Within r²SCAN, Zr2Nb2Rh (I4/mmm) is found to have a mass density of 8.38 g/cm³, a formation energy ΔE_cp relative to the most competing phases of -9 meV/atom, a cohesive energy of 6.28 eV/atom and a total density of states (TDOS) at E_F of 0.97 per eV per atom.
Within r²SCAN, Ti3Ge2 (P4/mbm) is found to have a mass density of 5.99 g/cm³, a formation energy ΔE_cp relative to the most competing phases of 46 meV/atom, a cohesive energy of 5.05 eV/atom and a total density of states (TDOS) at E_F of 0.71 per eV per atom.
Bi24VSb7Te48 (P1) was studied in r²SCAN+rVV10, where its mass density equals 7.04 g/cm³, its formation energy ΔE_cp relative to the most competing phases equals 58 meV/atom and its cohesive energy equals 2.76 eV/atom.
Within r²SCAN, TcSi15C16 (I-43m) is found to have a mass density of 3.51 g/cm³, a formation energy ΔE_cp relative to the most competing phases of 128 meV/atom and a cohesive energy of 6.36 eV/atom.